First-principles data

Crystal	Case	Method	Remark	Result
cleavage of the SiF2-O Si-O bond in ring SiF2O(SiH2O) (strained-SiO2 cluster model) by HF in the presence of H3O⁺, in water	3 extra explicit H2O, [preassociated etchant] = 1 M, associative mechanism	ωB97M-V/SMD//B3LYP-D4	this method missed its lab check; rough, as its top isn't a saddle	gas-phase electronic part of the Gibbs energy barrier at 25 °C -61.7 kJ/mol; continuum solvation part of the Gibbs energy barrier at 25 °C 40.0 kJ/mol; zero-point part of the Gibbs energy barrier at 25 °C 7.9 kJ/mol; thermal enthalpy part of the Gibbs energy barrier at 25 °C 4.2 kJ/mol; entropic (-TΔS) part of the Gibbs energy barrier at 25 °C 42.8 kJ/mol
non-crystalline Ga-Zn oxide of metal composition Ga:Zn = 1:5	Zn atom (bonded to 4 O; 3.70 Å from the defect) at an O vacancy (charge +2; the missing O was bonded to 4 Zn; nearest metals Zn at 2.0 Å, Zn at 2.2 Å, Zn at 2.6 Å, Zn at 2.9 Å and Zn at 3.3 Å)	r²SCAN	such values missed their lab check; a learned potential made the glass	quadrupole coupling C_Q of ⁶⁷Zn -29.3 MHz; field-gradient asymmetry η 0.88
Si at the Σ9 (114)[1-10] symmetric tilt grain boundary in fcc Ir	substituted for Ir, areal solute concentration 3.19 atoms/nm²	PBEsol + Landauer transport	the same calculation in r2SCAN missed its lab check on pure metals' clean boundaries; a lower structure may exist; may not be converged	specific resistance added to the clean boundary's 0.071 fΩ m²; specific resistance 0.614 fΩ m²; mean electron reflection probability 55.9 %; Landauer conductance per area 0.9103 ×10¹⁵ S/m²
F diffusion along the coincidence interface of Rh(111) with two sheets of graphene	13:16 coincidence cell, 13.9° rotation, graphene strained -1.6% and -1.6%	rev-vdW-DF2	the same calculation in r2SCAN missed its lab check; an idealized interface	segregation energy from its most stable site in bulk Rh (negative if bound) -3.06 eV
MoSe2, 5 layers, stacking AbA BcB AbA BcB CaC	stacking sequence read from the bottom up, capital letters denote anions	rev-vdW-DF2	not checked against measurements; sensitive to the choice of valence shells	spacing between the facing atomic planes of layers 1 and 2 (from the bottom) 3.154 Å; spacing between the facing atomic planes of layers 2 and 3 (from the bottom) 3.156 Å; spacing between the facing atomic planes of layers 3 and 4 (from the bottom) 3.156 Å; spacing between the facing atomic planes of layers 4 and 5 (from the bottom) 3.154 Å
splitting of surface-bound SiH2Cl2 into adsorbed SiHCl2 and one hydrogen adatom on the silicon-terminated (110) face of Mo3Si precovered with 17.0 oxygen atoms per square nanometer	in-plane cell area 1.35 nm²	optB88-vdW//rev-vdW-DF2	the same calculation in rev-vdW-DF2 missed its lab check on clean surfaces' barriers; the layer has a lower arrangement that the search missed; the barrier may be too high, as the path starts above the reactants' lowest state; the surface itself rearranges; counts from the reactant's rearranged layer; the top may be too high, as its layer is in a higher form than the reactant's; the search may have missed a lower arrangement of the layer; may include a further rebuilding of the surface	energy of the transition state relative to the gas-phase reactant 5.92 eV
Pca2₁ Hf0.75Zr0.25O2 with 3.12% Ba on cation sites, compensated by vacancies on 1.56% of O sites	σ = 0, one Hf23Zr8BaO63 SQS supercell, coherent polarization reversal with polar/spacer layer exchange	r²SCAN+rVV10	this method missed its lab check; another path to the same state is lower; real films switch at far lower fields	intrinsic coercive field from the path's steepest slope (forward) 15.7 MV/cm; intrinsic coercive field from the path's steepest slope (backward) 13.8 MV/cm
perovskite SrTiO3 with 4 Ca for Sr in 8 formula units	one quasi-random cell, (111) film at +2% biaxial strain, space group P1, pseudocubic axes a ≤ b ≤ c	GGA-PBEsol	not checked against measurements	lattice constant a 3.877 Å; lattice constant b 3.896 Å; lattice constant c 3.932 Å; volume per formula unit 59.33 Å³